[r2SCAN+rVV10] V3Se2Te4 [P-6m2, hexagonal]: mean atomic volume = 24.8 Å³/atom